DFT results

According to r2SCAN, a neutral vacant titanium site (Va(Ti)) in layered perovskite Ca3Ti2O7 (under titanium-rich conditions) has an E_f of 13.98 eV. At the r2SCAN level, a neutral O vacancy in Ba2Bi2O5 (P21/c) (O-rich) shows an E_f of 3.45 eV. At the r2SCAN level, a neutral O vacancy in BaNb2V2O11 (R-3m) (O-rich) shows an E_f of 4.61 eV. According to r2SCAN, a neutral vacant oxygen site (Va(O)) in orthorhombic perovskite SrOsO3 (under oxygen-rich conditions) has an E_f of 4.22 eV.